Calculated properties

crystal	system	functional	remark	log10(k_f/s⁻¹) at 100 °C starting from the adsorbed pre-reaction complex	log10(k_f/s⁻¹) at 200 °C starting from the adsorbed pre-reaction complex	log10(k_f/s⁻¹) at 300 °C starting from the adsorbed pre-reaction complex	log10(k_f/s⁻¹) at 400 °C starting from the adsorbed pre-reaction complex
α-cristobalite SiO2(101) surface with 4.9 single silanol groups/nm²	reaction O-InMe2* + glycol → O-InMe(OCH2CH2OH)* + CH4 (co-reactant's ligand exchange; following O-H* + InMe3 → O-InMe2* + CH4; the grafted In is bonded to one O and one OH of the surface), cell area 1.63 nm²	transition-state theory on HSE06-D3(BJ)//r2SCAN+rVV10	r2SCAN+rVV10 missed its lab check on barriers	-3.1	0.1	2.2	3.6